Computed values

diffusion of W atoms along the Σ5 (310) symmetric tilt grain boundary ([001] tilt axis) in bcc Mo
functional: RPBE
remark: the same calculation in r2SCAN missed its lab check
vacancy-mediated migration barrier of substitutional W on Mo sites along [001], as an W–vacancy pair: 1.42 eV
vacancy-mediated migration barrier of substitutional W on Mo sites along [1$\bar{3}$0], as an W–vacancy pair: 1.58 eV
W interstitial(cy) migration barrier along [001]: 0.84 eV
W interstitial(cy) migration barrier along [1$\bar{3}$0]: 1.26 eV